Formula & Symmetry & Case & Theory & Density of states within about 0.4 eV of the Fermi level [states/eV per atom] \\
\hline
AlIn$_3$N$_3$P & P3m1, No. 156 & neutral phosphorus vacancy, 32-atom supercell & DFT (PBEsol) & 0.154 \\
WNi$_2$Fe & P4/mmm, No. 123 & manganese substituting for iron, 25% Mn-doped & hybrid DFT (HSE06) & 0.438 \\
Zn$_2$AgMg$_5$ & Fmmm, No. 69 & neutral silver vacancy, 32-atom supercell & DFT (PBEsol) & 0.336 \\
Zn$_2$RhTi$_3$ & P4mm, No. 99 & neutral titanium vacancy (next to 9 Ti and 5 Zn), 24-atom supercell & BEEF-vdW & 0.986 \\